Calculated properties

- Sc₆CoNi in Cmmm: PET-OMat-S (machine-learned potential) volume 20.3 Å³ per atom